| Crystal | Symmetry | Method | Result |
|---|---|---|---|
| NaMnIn2Cl5 | Cmc21 | r2SCAN+U+rVV10 | Mn–Cl nearest-neighbor distance 2.40 Å; Na–Cl nearest-neighbor distance 2.76 Å; In–Cl nearest-neighbor distance 2.98 Å |
| Sr6Cu2In | Immm | DFT (r2SCAN) | closest Cu–Cu contact distance 2.42 Å; Sr–Cu nearest-neighbor distance 3.15 Å; Sr–In nearest-neighbor distance 3.44 Å |